1. CsYFeCl6 (C2): r²SCAN+U+rVV10 electron effective mass 26.00 m_0
2. Mg₅Ni₂Sc₄ (P2/m, No. 10): r²SCAN stiffness matrix element C46 -3.2 GPa
3. CaCl₄CsLi (P2₁/m, No. 11): r²SCAN+rVV10 shifted to the HSE06 gap long-wavelength index of refraction 1.66, electronic part of the relative permittivity (ε_el) 2.76, refractive index at a wavelength of 589 nm 1.68, birefringence in the long-wavelength limit 0.024, birefringence Δn at 589 nm 0.025, Abbe's number 48
4. ScGe (Cmcm): r²SCAN imaginary part of the interband dielectric function at 3 eV 12, imaginary part of the interband dielectric function at 5 eV 12